{"formula": "Ru6Nb7B8", "sg": "P6/m, no. 175", "case": "substitutional gallium on the boron site (Ga_B) (6-fold site), 1 out of 16", "xc": "MACE-MPA-0 (machine-learned potential)", "substitution energy [eV]": 1.54}
{"formula": "C11b AlCr2", "case": "substitutional zirconium on the chromium site (Zr_Cr), 1 out of 18", "xc": "HSE06 hybrid DFT", "remark": "doubtful: it includes the strain energy of another functional's geometry", "substitution energy [eV]": 0.68}